InGaZnO$_{4}$ quenched into the amorphous state at 270 K ps⁻¹, O atom (bonded to 1 In and 2 Ga; 3.84 Å from the defect) at an O vacancy (charge 0; the missing O was bonded to 2 In and 1 Ga; nearest metals Ga at 1.6 Å, In at 1.7 Å, In at 2.5 Å, In at 3.5 Å and In at 3.5 Å)
functional: DFT (r2SCAN)
remark: such values missed their lab check; a learned potential made the glass
¹⁷O quadrupolar coupling constant C_Q: 4.56 MHz
asymmetry parameter of the nuclear quadrupole interaction: 0.64